DFT results

Calculations on Ge2 In1 P1 [Pmn2_1] with r2SCAN+rVV10 yield a compression modulus of 70 GPa.

With HSE06 hybrid DFT, we obtain for Be2 S3 Zn1 [I-4m2] a calculated electronic band gap of 4.03 eV.

Calculations on Cs2HgGe [Cmcm] with r2SCAN meta-GGA yield an ε∞ (r2SCAN) of 9.94.

Calculations on Al1 B8 Li1 Y2 [Amm2] with r2SCAN meta-GGA yield a rigidity modulus of 161 GPa and a Young's modulus of 368 GPa.

With r2SCAN+rVV10, we obtain for Na4Ba3SrTi4Ta4O24 [R3m] a formation enthalpy of -3.19 eV per atom.

Calculations on F2 Ni4 O8 P1 V1 [Cc] with Boltzmann equation in r2SCAN+U (remark: without scattering by spins) yield a κ_lat anisotropy ratio (max/min) at 300 K from BTE calculations using r2SCAN with a Hubbard U correction of 1.23, a κ_lat along the lowest-conductivity axis (T = 300 K, BTE, r²SCAN+U) of 4.06 W/(m·K) and a r2SCAN+U BTE lattice thermal conductivity κ_lat at 300 K, averaged over x, y and z of 4.55 W/(m·K).

Calculations on In1 Te6 Y3 [Cmc2_1] with r2SCAN meta-GGA yield a volumetric mass density of 5.67 g/cm3, a decomposition energy ΔEd (compound minus competing phases) of 61 meV atom⁻¹ and an atomization energy per atom of 4.16 eV per atom.

With r2SCAN meta-GGA, we obtain for B2 Hf1 O5 [P-1] a calculated smallest direct band-gap energy Eg,dir of 5.16 eV.